Simulation summary

## CdMg3Ge8 (space group R-3m)
r²SCAN results
formation energy: 0.0 eV/atom

## tin sesquioxide (space group R-3), +2.4% biaxial strain parallel to (0001)
r²SCAN+rVV10 results
remark: without LO-TO splitting
highest zone-center phonon frequency: 626 cm-1

## GaRbGeBrCl5 (space group P1)
PBEsol results
remark: without LO-TO splitting
highest zone-center phonon frequency: 285 cm-1

## MoZr2TiN4 (space group P3m1)
PBEsol results
formation energy: -1.2 eV/atom

## Ga3AlAs2Sb2 (space group P3m1)
r²SCAN results
remark: without LO-TO splitting
highest zone-center phonon frequency: 354 cm-1

## boron nitride (space group Fmm2), (010)-plane biaxial strain: +2%, cell clamped out of plane
HSE06+BSE results
binding energy of the lowest direct exciton: 0.710 eV
energy of the lowest bright exciton: 4.921 eV
refractive index at 589 nm with excitons: 2.233
experiment: unstrained BN (hBN, P63/mmc): exciton binding energy = 149 meV, or 0.149 eV (single crystal, optical absorption and cathodoluminescence); unstrained BN (zincblende, F-43m): refractive index = 2.117 (visible range)

## PtMgBaGe2 (space group I-4m2)
r²SCAN results
phonon-limited resistivity at 300 K: 35 μΩ cm

## Ga3BP4 (space group R3m), uniaxially strained by +1% along [0001]
DD-r²SCANH results
calculated band gap: 1.6 eV

## chalcopyrite zinc silicon nitride
PET-MAD-S 1.6 (machine-learned potential) results
formation energy: -1.0 eV/atom

## Ni2Ru2GeSi (space group P4mm)
optB88-vdW results
density of states within about 0.2 eV of the Fermi level: 1.143 states/eV per atom
spin polarisation near the Fermi level: -23.02 %
largest spin moment on one atom: 0.623 μB

## CuW2Ta2 (space group I4/mmm)
PET-OMat-S (machine-learned potential) results
volume: 16 Å³/atom

## Sc3Ru2Ni (space group P4/mmm)
PBEsol results
resistivity times mean free path, ρλ (in the basal plane): 15.85 10⁻¹⁶ Ω m²
resistivity times mean free path, ρλ (along c): 13.07 10⁻¹⁶ Ω m²
Poisson's ratio (Hill average): 0.309
longitudinal speed of sound in a polycrystal: 5.669 km/s
transverse speed of sound in a polycrystal: 2.979 km/s
elastic Debye temperature: 396.4 K

## AlGaHgTeS2Se (space group P1)
PBEsol results
hole mass (harmonic mean over directions): 0.299 m_e
shear modulus (Hill average): 20.36 GPa
Young's modulus (Hill average): 51.81 GPa
highest zone-centre vibration of the computed cell: 428.4 cm⁻¹
energy of mixing from HgGaAlS3Se and HgGaAlTe3Se in the P1 structure: 10.76 meV/atom
Poisson's ratio (Hill average): 0.272

## ZnCu2GeS2Se2 (space group Fmm2)
B3LYP results
volume: 22 Å³/atom

## TaV2MoC4 (space group R3m)
PBEsol results
volume: 10 Å³/atom

## sodium tetraiodoindate (space group I-4)
r²SCAN results
mean electron effective mass: 0.88 m_e

## BaSnS3 (space group C2/m)
HSEsol results
remark: without LO-TO splitting
highest zone-center phonon frequency: 361 cm-1

## Al3InAs3Sb (space group P3m1)
r²SCAN results
formation energy: -0.4 eV/atom

## CuAu-ordered copper aluminum disulfide
SCAN+rVV10 results
formation energy: -1.0 eV/atom

## Sn3PdBa (space group Fmm2)
rev-vdW-DF2 results
density of states within about 0.4 eV of the Fermi level: 0.411 states/eV per atom

## Zr4RuAlC2 (space group P-6m2)
LDA results
calculated band gap: 0.0 eV

## GaSbTa2O8 (space group P2)
PBEsol results
remark: doubtful
mean electron effective mass: 1.71 m_e

## SnZnLi2S4 (space group I-42m)
PET-OMAD-S (machine-learned potential) results
volume: 21 Å³/atom

## pyrite-type PtSb2 (space group Pa-3), -1.5% biaxial strain in the (001) plane
SevenNet-0 (machine-learned potential) results
lowest optical phonon at the zone centre (negative if imaginary): 42.23 cm⁻¹